monoclinic HfO2 (P21/c), Be on Hf's site, charge -1, spin 1/2, about C1 symmetry, nucleus: Hf with 7 O at 2.03 to 2.24 Å, 2.24 Å from the atom with the most spin by r2SCAN on HSE06 geometries (remark: this charge is never the stable one) => N↑ − N↓ in the atom's Voronoi cell -0.006 electrons
4H-silicon carbide, vanadium dopant on a Si site, 4H polytype, charge -1, spin 1, on the quasi-cubic site of Si, about C3v symmetry, nucleus: V with 4 C at 2.02 to 2.06 Å, part of the defect and with the most spin by r2SCAN on HSE06 geometries => N↑ − N↓ in the atom's Voronoi cell 1.814 electrons
diamond cubic Si (Fd-3m), In on Si's site next to interstitial Cr, charge +1, spin 2, about Cs symmetry, nucleus: Si with 4 Si at 2.32 to 2.36 Å, 4.84 Å from the atom with the most spin, mean of 2 alike by PBEsol on HSE06 geometries => N↑ − N↓ in the atom's Voronoi cell 0.021 electrons